Simulation summary

Calculations on a lone Co adatom at a square-microfaceted A step on Au(111) with r2SCAN+rVV10 (remark: this method missed its lab check on barriers) yield a terrace migration energy for hopping, upper terrace of 0.098 eV, an E$_{d}$ for hopping along the lower side of the step edge of 0.615 eV, a step-edge crossing barrier for a downward hop, referenced to the adatom at the upper edge of 0.439 eV, an Ehrlich–Schwöbel barrier via hopping (saddle-point energy at the step minus that on the terrace) of 0.286 eV, an interlayer diffusion barrier by the exchange (push-out) mechanism, from the upper step edge of 0.080 eV and a Schwoebel barrier for exchange at the step edge (descent saddle less terrace saddle) of -0.073 eV.
Calculations on a lone In adatom at a square-microfaceted A step on Ir(111) with PBEsol (remark: the same calculation in r2SCAN+rVV10 missed its lab check on barriers) yield a terrace migration energy for hopping, upper terrace of 0.064 eV, an E$_{d}$ for hopping along the lower side of the step edge of 0.515 eV, a step-edge crossing barrier for a downward hop, referenced to the adatom at the upper edge of 0.021 eV and an Ehrlich–Schwöbel barrier via hopping (saddle-point energy at the step minus that on the terrace) of -0.032 eV.
Calculations on an adsorbed Al monomer at a type-B step (triangular microfacet) on Re(0001) with r2SCAN+rVV10 (remark: this method missed its lab check on barriers) yield a terrace migration energy for hopping, upper terrace of 0.261 eV, an E$_{d}$ for hopping along the lower side of the step edge of 0.371 eV, a step-edge crossing barrier for a downward hop, referenced to the adatom at the upper edge of 0.500 eV, an Ehrlich–Schwöbel barrier via hopping (saddle-point energy at the step minus that on the terrace) of 0.383 eV, an interlayer diffusion barrier by the exchange (push-out) mechanism, from the upper step edge of 0.900 eV and a Schwoebel barrier for exchange at the step edge (descent saddle less terrace saddle) of 0.783 eV.
With r2SCAN+rVV10, we obtain for an adsorbed Hf monomer at a type-B step (triangular microfacet) on Cu(111) (remark: this method missed its lab check on barriers; the adatom is metastable, as it's lower once it enters or rearranges the surface) a terrace migration energy for hopping, upper terrace of 0.057 eV, an E$_{d}$ for hopping along the lower side of the step edge of 0.214 eV, a step-edge crossing barrier for a downward hop, referenced to the adatom at the upper edge of 1.209 eV, an Ehrlich–Schwöbel barrier via hopping (saddle-point energy at the step minus that on the terrace) of 1.152 eV, an interlayer diffusion barrier by the exchange (push-out) mechanism, from the upper step edge of 0.068 eV and a Schwoebel barrier for exchange at the step edge (descent saddle less terrace saddle) of 0.010 eV.
Calculations on an adsorbed W monomer at a type-B step (triangular microfacet) on Ru(0001) with r2SCAN+rVV10 (remark: this method missed its lab check on barriers; the adatom is metastable, as it's lower once it enters or rearranges the surface; the program warned about an electronic state; the slab's magnetism may be an artefact) yield a terrace migration energy for hopping, upper terrace of 0.634 eV, an E$_{d}$ for hopping along the lower side of the step edge of 0.878 eV, a step-edge crossing barrier for a downward hop, referenced to the adatom at the upper edge of 1.144 eV, an Ehrlich–Schwöbel barrier via hopping (saddle-point energy at the step minus that on the terrace) of 0.758 eV and an interlayer diffusion barrier by the exchange (push-out) mechanism, from the upper step edge of 0.458 eV.